Calculated properties

- low-density amorphous structure of InGaZnO4 at 4.75 grams per cubic centimetre, Zn atom (bonded to 4 O; 2.39 Å from the defect) at interstitial H (charge +1; as a hydroxyl; nearest metals Zn at 2.4 Å, Ga at 2.5 Å, Ga at 2.6 Å, In at 2.8 Å and In at 3.0 Å): LAK on r²SCAN geometries (remark: such values missed their lab check; a learned potential made the glass; includes a lasting rearrangement of the glass) zinc-67 quadrupolar coupling C_Q 28.7 MHz